First-principles data

## lithium iridium hydride LiIrH8 [No. 86]
r2SCAN results
mean atomic volume: 9 Å^3/atom

## chromium(II) chloride [No. 127]
r2SCAN results
net spin moment: 0.0 μB/atom

## BaLaCuFeO5 [No. 25]
r²SCAN+U results
theoretical VBM–CBM gap: 1.1 eV

## dysprosium tungstate [No. 15]
r2SCAN results
density: 7.78 g/cm3
ΔE vs. competing phases: -23 meV atom⁻¹
experimental value: density = 7690 kg/m³, or 7.69 g/cm³

## CrSnSbO6 [P42nm]
r²SCAN+U results
formation energy from the elements: -2.0 eV/atom

## cesium zinc manganese fluoride Cs2ZnMnF6 [No. 123]
r2SCAN results
mean atomic volume: 16 Å^3/atom

## nickel oxide Ni9O10 [No. 2]
r²SCAN+U results
remark: the magnetic order is undecided
maximum local magnetic moment: 1.67 μB
magnetization: 0.00 T
modulus of the electron spin polarization P(E_F): 100 %
magnetic energy difference ΔE = E_other − E_FM (lowest-energy other order): -44 meV per magnetic atom

## Zr2Pd3CuIn2 [R3m]
r2SCAN results
mean atomic volume: 17 Å^3/atom

## Na3GdO3 [Pm-3m]
HSE06 results
mean atomic volume: 15 Å^3/atom

## BaBiBS4 [No. 11]
r²SCAN+rVV10 results
formation energy from the elements: -1.1 eV/atom

## sodium vanadium selenide NaVSe2 [No. 166]
r2SCAN results
mean atomic volume: 21 Å^3/atom

## Co4I3Br3Cl2 [No. 3]
r²SCAN+U+rVV10 results
net spin moment: 0.0 μB/atom